First-principles data

| crystal | system | functional | remark | ¹⁷O quadrupole coupling constant (C_Q) [MHz] | η (EFG) |
|---|---|---|---|---|---|
| a-In–Ga–Zn–O with cation ratio In:Ga:Zn = 1:1:2 | O atom (bonded to 1 In, 1 Ga and 2 Zn; 3.12 Å from the defect) at an O vacancy holding two H (charge +2; as one H on metal and a hydroxyl; the missing O was bonded to 2 In and 2 Zn; nearest metals Zn at 1.9 Å, In at 2.2 Å, In at 2.5 Å, Zn at 2.6 Å and Ga at 3.3 Å) | DFT (r2SCAN) | such values missed their lab check; a learned potential made the glass | -2.52 | 0.59 |